Calculated properties

Compound & System & Theory & Remark & log10 uptake-rate ratio, Ru(0001) over La$_{2}$O$_{3}$, at 150 °C (lower bound) & log10 uptake-rate ratio, Ru(0001) over La$_{2}$O$_{3}$, at 250 °C (lower bound) & log10 uptake-rate ratio, Ru(0001) over La$_{2}$O$_{3}$, at 350 °C (lower bound) & log10(uptake rate on Ru(0001) / uptake rate on La$_{2}$O$_{3}$) at 150 °C, upper limit & log10(uptake rate on Ru(0001) / uptake rate on La$_{2}$O$_{3}$) at 250 °C, upper limit & log10(uptake rate on Ru(0001) / uptake rate on La$_{2}$O$_{3}$) at 350 °C, upper limit \\
\hline
bare Ru(0001) versus hydroxylated hexagonal La2O3(0001), with 10.0 OH per nm² & initial uptake of tricarbonyl(2,3-dimethylbutadiene)ruthenium with no inhibitor, precursor at 10 Pa & transition-state theory on rev-vdW-DF2//r²SCAN+rVV10 (no better than guessing on published processes) & this method missed its lab check on sticking probabilities; first steps on ideal surfaces, not a film's selectivity; the limits are for a further step that takes 1 s or no time; the slab has a lower form; this approach missed its lab check on selectivity; uptake on Ru(0001) may be too high & 6.4 & 6.4 & 6.4 & 9.2 & 11.4 & 12.3 \\